Calculated properties

At the LDA+U level, monoclinic Hf2TiO6 (C2/m, No. 12) shows a mixing energy relative to HfO2 and TiO2 in the C2/m structure of 1.119 meV per atom.

At the r2SCAN+D3(BJ)-ATM level, monoclinic HfTi2O6 (C2, No. 5) (remark: doubtful: it includes the strain energy of another functional's geometry) shows a mixing energy relative to HfO2 and TiO2 in the C2/m structure of 21.11 meV per atom.